DFT results

| crystal | case | method | remark | Al 2p3/2 photoelectron peak position on a vacuum-referenced binding-energy scale calibrated with one experimental line [eV] |
|---|---|---|---|---|
| hydroxylated α-Al2O3(1-102), with 4.1 terminal OH and 4.1 bridging OH per nm² | surface Al atom (bonded to 6 O; 1.5 Å below the surface's top heavy atom; one of 5 alike) | r2SCAN ΔSCF on r2SCAN+rVV10 geometries | its calibration, in a metal, may not carry over | 79.19 |